AlN in the amorphous state, reaction Al-N + H2 → Al-H + H-N of one molecule with one Al-N bond, a single bond of length 2.04 Å selected for low TS energy, target Al bound to 4 N, departing N bound to 4 Al at 87°, 114° and 116° from the bond; r2SCAN+rVV10 (remark: a learned potential made the glass); ZPE correction to the energy of the unreacted molecule next to the bond (relative to the free gas and bare glass): 0.13 eV; zero-point vibrational energy (ZPVE) correction to the saddle-point energy relative to the free molecule and the gas-free glass: 0.15 eV; zero-point energy correction to the reaction energy (relative to the free gas and the empty glass): 0.23 eV
organosilicate glass (SiCOH) with one methyl group to three Si (modelled as Si30C10O55H30), reaction Si-O + NH3 → Si-NH2 + H-O of one molecule with one Si-O bond, at one 1.6 Å bond picked as typical, with the attacked Si bonded to 4 O, and the leaving O to 2 Si at an angle of 153° to the bond; r2SCAN+rVV10 (remark: the glass is a bond-switching model); ZPE correction to the energy of the unreacted molecule next to the bond (relative to the free gas and bare glass): 0.17 eV; zero-point energy correction to the reaction energy (relative to the free gas and the empty glass): 0.10 eV
amorphous SiO2, reaction Si-O + H2O → Si-OH + H-O of one molecule with one Si-O bond, at one 1.63 Å bond picked for a low transition state, with the attacked Si bonded to 4 O, and the leaving O to 2 Si at an angle of 117° to the bond; r2SCAN+rVV10 (remark: a learned potential made the glass); ZPE correction to the energy of the unreacted molecule next to the bond (relative to the free gas and bare glass): 0.06 eV
organosilicate glass (SiCOH) with two methyl groups to three Si (modelled as Si27C18O45H54), reaction Si-CH3 + HBr → Si-Br + CH4 of one molecule with one Si-CH3 bond, at one 1.85 Å bond picked for a low product, with the attacked Si bonded to 3 O and 1 C, and the leaving C to 3 H and 1 Si at angles of 111°, 111° and 111° to the bond; r2SCAN+rVV10 (remark: the glass is a bond-switching model); ZPE correction to the energy of the unreacted molecule next to the bond (relative to the free gas and bare glass): 0.06 eV; zero-point vibrational energy (ZPVE) correction to the saddle-point energy relative to the free molecule and the gas-free glass: 0.09 eV; ZPE-corrected minus uncorrected reaction energy (relative to the free gas and the empty glass, by-product released to the gas phase): 0.08 eV
carbon-bridged OSG (SiCOH) with bridging CH2:O = 1:3 (model Si32C16O48H32), reaction Si-O + H2 → Si-H + H-O of one molecule with one Si-O bond, at a typical Si–O–Si linkage of 138°, breaking bond 1.62 Å, target Si bonded to 3 O and 1 C, leaving O to 2 Si; r2SCAN+rVV10 (remark: the glass is a bond-switching model); ZPE correction to the energy of the unreacted molecule next to the bond (relative to the free gas and bare glass): 0.07 eV; zero-point vibrational energy (ZPVE) correction to the saddle-point energy relative to the free molecule and the gas-free glass: 0.14 eV; zero-point energy correction to the reaction energy (relative to the free gas and the empty glass): 0.28 eV
silicon-rich hydrogenated amorphous silicon nitride (SiN:H) with 13% H (modelled as Si52N56H16), reaction Si-N + H2 → Si-H + H-N of one molecule with one Si-N bond, at one 1.79 Å bond picked as typical, with the attacked Si bonded to 1 H, 2 N and 1 Si, and the leaving N to 3 Si at angles of 108° and 115° to the bond; r2SCAN+rVV10 (remark: the glass is a bond-switching model); ZPE correction to the energy of the unreacted molecule next to the bond (relative to the free gas and bare glass): 0.13 eV; zero-point energy correction to the reaction energy (relative to the free gas and the empty glass): 0.26 eV
GeO2 in the amorphous state, reaction Ge-O + HF → Ge-F + H-O of one molecule with one Ge-O bond, breaking one 1.73 Å bond, chosen for its low saddle-point energy, between an attacked Ge with 4 O ligands and a leaving O linking 2 Ge at an angle of 130°; r2SCAN+rVV10 (remark: a learned potential made the glass); ZPE correction to the energy of the unreacted molecule next to the bond (relative to the free gas and bare glass): 0.08 eV
Si40O40N18C10H14 model of amorphous SiOCN with 11 at.% hydrogen, reaction Si-O + HF → Si-F + H-O of one molecule with one Si-O bond, breaking one 1.63 Å bond, chosen for its low saddle-point energy, between an attacked Si with 4 O ligands and a leaving O linking 2 Si at an angle of 144°; r2SCAN+rVV10 (remark: the glass is a bond-switching model); ZPE correction to the energy of the unreacted molecule next to the bond (relative to the free gas and bare glass): 0.07 eV; zero-point vibrational energy (ZPVE) correction to the saddle-point energy relative to the free molecule and the gas-free glass: -0.01 eV; zero-point energy correction to the reaction energy (relative to the free gas and the empty glass): 0.11 eV
borophosphosilicate glass with three B and two P to 14 Si (modelled as Si28B6P4O75), reaction P-O + HF → P-F + H-O of one molecule with one P-O bond, at one 1.57 Å bond picked for a low transition state and for a low product, with the attacked P bonded to 4 O, and the leaving O to 1 P and 1 Si at an angle of 151° to the bond; r2SCAN+rVV10 (remark: the glass is a bond-switching model); ZPE correction to the energy of the unreacted molecule next to the bond (relative to the free gas and bare glass): 0.08 eV; zero-point energy correction to the reaction energy (relative to the free gas and the empty glass): 0.10 eV
fluorine-doped silicate glass (SiOF) with 7 at% F (Si36F8O68 supercell), reaction Si-O + NH3 → Si-NH2 + H-O of one molecule with one Si-O bond, single typical site: bond length 1.62 Å, Si under attack with 4 O neighbors, departing O with 2 Si neighbors and a bond angle of 150°; r2SCAN+rVV10 (remark: the glass is a bond-switching model); ZPE correction to the energy of the unreacted molecule next to the bond (relative to the free gas and bare glass): 0.07 eV; zero-point vibrational energy (ZPVE) correction to the saddle-point energy relative to the free molecule and the gas-free glass: 0.07 eV; zero-point energy correction to the reaction energy (relative to the free gas and the empty glass): 0.10 eV
non-crystalline SiO2 with 1 mol of OH per 6 mol of Si (simulation cell Si36O75H6), reaction Si-OH + H2O → Si-OH + H2O of one molecule with one Si-OH bond, at one 1.61 Å bond selected for a low transition-state energy, attacked Si coordinated by 4 O, leaving O by 1 H and 1 Si, Si–O–H angle 120°; r2SCAN+rVV10 (remark: the glass is a bond-switching model); ZPE correction to the energy of the unreacted molecule next to the bond (relative to the free gas and bare glass): 0.11 eV; zero-point vibrational energy (ZPVE) correction to the saddle-point energy relative to the free molecule and the gas-free glass: 0.03 eV
amorphous organosilicate dielectric (SiCOH) containing one -CH3 group per silicon atom (simulated as Si22C22O33H66), reaction Si-CH3 + H2O → Si-OH + CH4 of one molecule with one Si-CH3 bond, one bond chosen as representative, 1.84 Å long, coordination 3 O + 1 C at the attacked Si and 3 H + 1 Si at the leaving C, angles to the bond at that C 109°, 111°, 113°; r2SCAN+rVV10 (remark: the glass is a bond-switching model); ZPE correction to the energy of the unreacted molecule next to the bond (relative to the free gas and bare glass): 0.13 eV; zero-point vibrational energy (ZPVE) correction to the saddle-point energy relative to the free molecule and the gas-free glass: -0.03 eV; ZPE-corrected minus uncorrected reaction energy (relative to the free gas and the empty glass, by-product released to the gas phase): 0.02 eV
a-BN (sp²), reaction B-N + H2 → B-H + H-N of one molecule with one B-N bond, attack on the B of one BN3 unit, at a 1.51 Å bond selected for a low-lying TS and product, leaving N shared by 3 B at 105° and 135° to that bond; r2SCAN+rVV10 (remark: the glass is a bond-switching model); ZPE correction to the energy of the unreacted molecule next to the bond (relative to the free gas and bare glass): 0.13 eV; zero-point energy correction to the reaction energy (relative to the free gas and the empty glass): 0.32 eV
amorphous InGaZnO4, reaction Ga-O + H2 → Ga-H + H-O of one molecule with one Ga-O bond, at one 1.84 Å bond picked for a low product, with the attacked Ga bonded to 4 O, and the leaving O to 2 Ga and 1 Zn at angles of 89° and 96° to the bond; r2SCAN+rVV10 (remark: a learned potential made the glass); ZPE correction to the energy of the unreacted molecule next to the bond (relative to the free gas and bare glass): 0.20 eV
amorphous SiCN:H with a hydrogen content of 39 at.% (simulation cell Si36N22C28H54), reaction Si-C + NH3 → Si-NH2 + H-C of one molecule with one Si-C bond, one bond chosen as representative, 1.9 Å long, coordination 1 N + 3 C at the attacked Si and 1 H + 3 Si at the leaving C, angles to the bond at that C 104°, 110°, 121°; r2SCAN+rVV10 (remark: the glass is a bond-switching model); ZPE correction to the energy of the unreacted molecule next to the bond (relative to the free gas and bare glass): 0.14 eV; zero-point vibrational energy (ZPVE) correction to the saddle-point energy relative to the free molecule and the gas-free glass: -0.05 eV; zero-point energy correction to the reaction energy (relative to the free gas and the empty glass): 0.08 eV
HfO2 in the amorphous state, reaction Hf-O + H2 → Hf-H + H-O of one molecule with one Hf-O bond, breaking one 1.92 Å bond, chosen for its low saddle-point energy, between an attacked Hf with 7 O ligands and a leaving O linking 2 Hf at an angle of 113°; r2SCAN+rVV10 (remark: a learned potential made the glass); ZPE correction to the energy of the unreacted molecule next to the bond (relative to the free gas and bare glass): 0.15 eV